β-Si3N4(0001) with 6.0 NH2 and 6.0 NH per nm², after 4.0 exchanges per nm² of NH2 for Cl, one impact of a neutral 25 eV Ar atom, incident along the normal, on a line that passes 1.45 Å from Cl 0.3 Å above the top and 1.65 Å from H 0.8 Å below the top, slab at 0 K, depths below the host's highest atom, negative above it by r2SCAN molecular dynamics (remark: one trajectory, not a mean) => substrate kinetic energy Ek at 1.2 fs 0.00 eV, substrate kinetic energy Ek at 7.1 fs 0.00 eV, substrate kinetic energy Ek at 13 fs 0.01 eV, substrate kinetic energy Ek at 19 fs 0.26 eV, substrate kinetic energy Ek at 26.7 fs 3.11 eV, substrate kinetic energy Ek at 33.9 fs 6.20 eV
bare silicon (100) with p(2×2) dimer buckling, one impact of a neutral 75 eV Ar atom, normal incidence, impact parameters 1.79 Å to top-layer Si and 0.84 Å to Si at depth 1.4 Å, slab at 0 K, depth measured from the topmost host atom, positive inward by r2SCAN molecular dynamics (remark: one trajectory, not a mean) => substrate kinetic energy Ek at 21.9 fs 6.25 eV, substrate kinetic energy Ek at 22.8 fs 9.65 eV, substrate kinetic energy Ek at 67.4 fs 39.22 eV, substrate kinetic energy Ek at 218.9 fs 17.70 eV, substrate kinetic energy Ek at 389.9 fs 12.97 eV, substrate kinetic energy Ek at 503.9 fs 13.16 eV